Simulation summary

The ligand transfer F* + SiHCl(CH3)2 → H* + SiFCl(CH3)2, which hands H to a top Si atom (originally bonded to 3 O and 1 F) on low-cristobalite SiO2(101) with 4.9 F per nm² (surface area of 1.63 nm² per cell) was studied in ωB97M-V//r2SCAN+rVV10 with a CCSD(T) cluster correction (remark: not checked against measurements), where its adsorption energy E_ads prior to reaction, with negative values for exothermic adsorption equals -0.40 eV, its energy change of reaction, separated reactants to products after desorption equals 0.01 eV, its energy of reaction from the isolated reactants to the adsorbed products, without desorption equals -0.42 eV and its product desorption energy equals 0.43 eV.
Within PBEsol, the band of the bend of OH bonded to Hf (one mode per cell) at the reacting site before the step O-H* + Ru(EtCp)(dmpd) → O-Ru(EtCp)* + Hdmpd (dmpd = 2,4-dimethylpentadienyl) on hydroxylated monoclinic HfO2(-111) slab carrying 2.3 bridging and 2.3 terminal OH groups per square nanometer (in-plane cell area of 1.3 nm²) (remark: such values missed their lab check in r2SCAN+rVV10) is found to have a harm. freq. of 686 1/cm.